Computed values

When the aqueous conversion of [WO3F(OH)]²⁻ (distorted trigonal bipyramidal, singlet) to [WO3F(OH)(H2O)]²⁻ (octahedral, singlet) (balanced by liquid water) is calculated with r2SCAN-D4/SMD//B3LYP-D4 with no outer waters (remark: not checked against measurements), the standard Gibbs energy change at 25 °C is 18.2 kJ/mol.

When the reaction HCl + In(OH)$_2$(NHIn(OH)$_2$(H$_2$O))(H$_2$O) → In(OH)$_2$(NH$_2$)(H$_2$O) + InCl(OH)$_2$(H$_2$O) in water (undissociated molecules at 1 mol/L in pure water, no explicit solvent) is calculated with LC-ωPBE-D3(BJ)/SMD//B3LYP-D4 (remark: checked against only a few measurements), the Gibbs energy of reaction at 25 °C is -92.7 kJ/mol.

We ran HSE06 on r2SCAN geometries on an O atom (bonded to 1 In and 2 Ga at 1.83 to 2.15 Å) in amorphous indium gallium zinc oxide with an atomic ratio of In:Ga:Zn = 2:3:1 (defect-free, quenched sample 1) (remark: such values missed their lab check; a learned potential made the glass) and found that its quadrupole coupling C_Q of ¹⁷O is 5.61 MHz.

We ran ωB97M-V/SMD//B3LYP-D4 with no outer waters and a literature proton hydration energy on [Ga(C$_2$H$_3$O$_2$)(H$_2$O)$_5$]²⁺(aq) ⇌ [Ga(C$_2$H$_3$O$_2$)(OH)(H$_2$O)$_4$]⁺(aq) + H⁺(aq) (ligand, in any protonation state: acetate) (remark: this method missed its lab check; the method's mean absolute error on like measurements is 4.1 log units) and found that its pKa at 25 °C is -1.9 and its standard Gibbs energy of reaction at 25 °C is -10.8 kJ/mol.

When N_O in amorphous In-Ga-Zn-O (In:Ga:Zn = 1:1:2) (at an O site originally bonded to Zn at 1.97 Å, Zn at 2.07 Å, In at 2.13 Å, In at 2.29 Å) is calculated with HSE06 (remark: a learned potential made the glass; not checked against measurements, and a related check on crystals missed; a single hole may be bound too weakly; one site in one model), the transition level below conduction band (+1/0) is 1.12 eV, the transition level below conduction band (0/-1) is 1.02 eV, the transition level above valence band (+1/0) is 1.31 eV and the transition level above valence band (0/-1) is 1.41 eV.

When the point defect Cl$_\text{C}$ in carbon (Fd$\bar{3}$m) (charge -2, spin 1/2, about Cs symmetry, nucleus: C with 4 C at 1.54 to 1.56 Å, 2.55 Å from the atom with the most spin, mean of 2 alike) is calculated with DD-PBE0 on HSE06 geometries, the isotropic ¹³C hyperfine coupling a is 11.5 MHz, the axial ¹³C hyperfine coupling b (A∥ = a + 2b) is 1.03 MHz and the net spin on the atom (in its Voronoi cell) is 0.009 electrons.

When the C$_\text{O}$–Ge$_\text{Si}$ center in α-quartz silica (charge -1, spin 1/2, about C1 symmetry, nucleus: Ge with 3 O at 1.78 Å and 1 C at 1.82 Å, part of the defect, 1.82 Å from the atom with the most spin) is calculated with HSE06, the quadrupole coupling eQVzz/h of ⁷³Ge is 76.2 MHz, the field-gradient asymmetry η is 0.22, the net spin on the atom (in its Voronoi cell) is 0.034 electrons, the net s spin on the atom (in its PAW sphere) is -0.008 electrons, the net p spin on the atom (in its PAW sphere) is 0.004 electrons and the net d spin on the atom (in its PAW sphere) is 0.016 electrons.

When the gas-phase protolysis Pt(MeCp)(CH3)3 + CH3OH → Pt(CH3O)(CH3)3 + MeCpH (MeCpH: 1-methylcyclopentadiene) is calculated with r2SCAN-D4//ωB97X-D3(BJ) (remark: the same calculation in ωB97M-V missed its lab check on transition metals' reaction enthalpies), the reaction enthalpy at 298 K is 127.8 kJ/mol.

We ran rev-vdW-DF2 on CHCO* → CH* + CO* on Ru(0001) (remark: this method missed its lab check) and found that its activation barrier from the adsorbed reactant is 0.36 eV.

When the gas-phase protolysis RhCl3 + HCOOH → Rh(HCOO)Cl2 + HCl is calculated with r2SCAN-D4//ωB97X-D3(BJ) (remark: the same calculation in ωB97M-V missed its lab check on transition metals' reaction enthalpies; a ground state's spin is unsure), the reaction enthalpy at 298 K is -45.9 kJ/mol.

When Er on Cd's site in zinc-blende CdS (F-43m) is calculated with r2SCAN with HSE06 band edges (remark: a further charge may be stable; this method missed its lab check), the highest stable charge is 1 e and the lowest stable charge is 0.00 e.

When SiBr2I adsorbed on Si-terminated ZrSi2(021) (axes c < a < b) is calculated with rev-vdW-DF2 (remark: this method missed its lab check), the formation energy (against HBr(g), SiH4(g), HI(g) and H2(g)) is -3.60 eV.

When an m-ZrO$_2$ (011) slab in vacuum (P21/c, 8 cation layers) (with 3 NH3 taken up on each face per 38 Å² cell) is calculated with LDA on r2SCAN+rVV10 geometries (remark: not checked against measurements; sensitive to the arrangement of H), the magnitude of the difference between its faces' vacuum levels is 0.00 eV.

We ran PBEsol on r2SCAN+rVV10 geometries on a short-circuited W(110)/wurtzite AlN(0001)/W(110) capacitor (6 cation planes thick, bcc W strained to fit the film, abrupt single-domain model) (remark: the same calculation in HSE06 missed its lab check; the film is so thin that its interfaces distort its middle) and found that its electron barrier (interface that the polarization points away from) is 1.65 eV, its electron barrier (interface that the polarization points toward) is 2.49 eV, its hole barrier (interface that the polarization points away from) is 2.60 eV and its hole barrier (interface that the polarization points toward) is 1.76 eV.

When L12 Al3Lu (Pm-3m) (r2SCAN structure) is calculated with r2SCAN + spin-orbit coupling + Boltzmann transport with a constant mean free path (remark: not checked against measurements), the transverse orbital magnetoresistance Δρ/ρ (averaged over three axes, with field times mean free path at 100 T nm) is 0.71 %, the transverse orbital magnetoresistance Δρ/ρ (averaged over three axes, with field times mean free path at 1000 T nm) is 20 %, the longitudinal orbital magnetoresistance Δρ/ρ (averaged over three axes, with field times mean free path at 100 T nm) is 0.39 % and the longitudinal orbital magnetoresistance Δρ/ρ (averaged over three axes, with field times mean free path at 1000 T nm) is 13 %.

When the initial uptake of HfCl4 after the inhibitor (dimethylamino)dimethyl(octyl)silane (100 Pa; a layer with a one-molecule gap in each cell wherever it stays) on bare W(110) versus amorphous Si$_3$N$_4$ with surface densities of 4.3 nm⁻² NH$_2$ and 4.3 nm⁻² NH (precursor at 10 Pa) is calculated with transition-state theory on rev-vdW-DF2//r2SCAN+rVV10 (no better than guessing on published processes) (remark: this method missed its lab check on sticking probabilities; first steps on ideal surfaces, not a film's selectivity; one patch of a glass that a learned potential made; the slab has a lower form; this approach missed its lab check on selectivity; uptake on Si3N4 may be too high; uptake on W(110) may be too high), the log10 of the uptake rate on W(110) over that on Si3N4 (150 °C) is 0.0, the log10 of the uptake rate on W(110) over that on Si3N4 (250 °C) is 0.0 and the log10 of the uptake rate on W(110) over that on Si3N4 (350 °C) is 0.0.